Calculated properties

We ran DFT (r2SCAN) on a self-trapped hole in FeSe2 [Pa-3] (remark: no self-trapped carrier was found) and found that its trapping energy is 0.00 eV.

When a self-trapped electron in Ba2NdSbO6 [R-3] is calculated with DFT (r2SCAN), the trapping energy is 0.76 eV, the trap level below the conduction band edge is 2.10 eV and the lattice distortion energy is 1.34 eV.

We ran DFT (r2SCAN) on a self-localized electron in monoclinic LaAs₂ [Cc] (remark: no self-trapped carrier was found) and found that its trapping energy is 0.00 eV.

We ran DFT (r2SCAN) on a self-trapped hole (STH) in cubic Ge(SeO₃)₂ [Pa-3] and found that its trapping energy is 0.43 eV, its energy level above the valence band maximum is 1.25 eV, its lattice distortion energy is 0.79 eV and its barrier height for site-to-site hopping is 0.14 eV.

When a self-localized electron in triclinic Cu₂ZnSnSe₃S [P1] is calculated with DFT (r2SCAN) (remark: no self-trapped carrier was found), the trapping energy is 0.00 eV.

We ran DFT (r2SCAN) on a self-trapped hole (STH) in rhombohedral Li₇NbO₆ [R3] (remark: The perfect crystal gains by a distortion that a defect or a carrier set off in another calculation, so it is probably unstable at 0 K, and these numbers are for the undistorted form) and found that its trapping energy is 0.87 eV, its energy level above the valence band maximum is 2.35 eV, its lattice distortion energy is 1.48 eV and its barrier height for site-to-site hopping is 0.48 eV.

When a self-localized electron in spinel MgIn₂S₄ is calculated with DFT (r2SCAN) (remark: no self-trapped carrier was found), the trapping energy is 0.00 eV.

When a self-trapped hole (STH) in monoclinic Zn₃TeSe₂ [Cc] is calculated with r2SCAN+rVV10 (remark: no self-trapped carrier was found), the trapping energy is 0.00 eV.

We ran DFT (r2SCAN) on a self-trapped hole (STH) in ternary skutterudite Ge₃Ir₂S₃ (remark: no self-trapped carrier was found) and found that its trapping energy is 0.00 eV.

When a self-localized electron in lapieite (CuNiSbS₃) is calculated with DFT (r2SCAN) (remark: no self-trapped carrier was found), the trapping energy is 0.00 eV.

When a self-localized electron in tetragonal Sn₃O₄ [P4₂/mbc] is calculated with DFT (r2SCAN) (remark: no self-trapped carrier was found), the trapping energy is 0.00 eV.

When a self-localized electron in tetragonal Pb₄ZrTi₃O₁₂ [I4mm] is calculated with DFT (r2SCAN), the trapping energy is 0.26 eV, the trap level below the conduction band edge is 0.86 eV and the lattice distortion energy is 0.60 eV.

When a self-trapped hole (STH) in orthorhombic Ba₂OSe [Pmn2₁] is calculated with r2SCAN+rVV10, the trapping energy is 0.17 eV, the energy level above the valence band maximum is 0.88 eV, the lattice distortion energy is 0.71 eV and the barrier height for site-to-site hopping is 0.05 eV.

When a self-trapped hole in InGa3O6 [Cm] is calculated with DFT (r2SCAN) (remark: The perfect crystal gains by a distortion that a defect or a carrier set off in another calculation, so it is probably unstable at 0 K, and these numbers are for the undistorted form), the trapping energy is 0.82 eV, the energy level above the valence band maximum is 2.04 eV, the lattice distortion energy is 1.22 eV and the barrier height for site-to-site hopping is 0.37 eV.

We ran r2SCAN+rVV10 on a self-trapped hole (STH) in zinc-blende CdSe (remark: no self-trapped carrier was found) and found that its trapping energy is 0.00 eV.

When a self-trapped electron in InGeO3 [P-31m] is calculated with DFT (r2SCAN) (remark: no self-trapped carrier was found), the trapping energy is 0.00 eV.

We ran DFT (r2SCAN) on a self-localized electron in monoclinic Lu(SeO₃)F [P2₁/m] and found that its trapping energy is 1.26 eV, its trap level below the conduction band edge is 3.49 eV, its lattice distortion energy is 2.23 eV and its barrier height for site-to-site hopping is 0.68 eV.

When a self-trapped hole (STH) in cubic Zn₄TeSe₃ [P-43m] is calculated with r2SCAN+rVV10 (remark: no self-trapped carrier was found), the trapping energy is 0.00 eV.

We ran DFT (r2SCAN) on a self-trapped hole in Pb5O4(SO4) [P21/c] and found that its trapping energy is 0.41 eV, its energy level above the valence band maximum is 1.48 eV, its lattice distortion energy is 1.07 eV and its barrier height for site-to-site hopping is 0.28 eV.

When a self-trapped hole (STH) in monoclinic TiS₃ [P2₁/m] is calculated with r2SCAN+rVV10 (remark: no self-trapped carrier was found), the trapping energy is 0.00 eV.

When a self-trapped hole (STH) in orthorhombic TlTaS₃ [Pnma] is calculated with DFT (r2SCAN) (remark: no self-trapped carrier was found), the trapping energy is 0.00 eV.

When a self-trapped hole (STH) in monoclinic C₁₄H₁₄Cl₂N₄Zn [P2₁] is calculated with r2SCAN+rVV10, the trapping energy is 0.18 eV, the energy level above the valence band maximum is 1.49 eV and the lattice distortion energy is 1.31 eV.

When a self-trapped hole in Te2SO7 [Pmn21] is calculated with r2SCAN+rVV10 (remark: The perfect crystal gains by a distortion that a defect or a carrier set off in another calculation, so it is probably unstable at 0 K, and these numbers are for the undistorted form), the trapping energy is 0.44 eV, the energy level above the valence band maximum is 1.60 eV and the lattice distortion energy is 1.16 eV.

When a self-localized electron in triclinic CsSnSe₃ [P-1] is calculated with r2SCAN+rVV10 (remark: no self-trapped carrier was found), the trapping energy is 0.00 eV.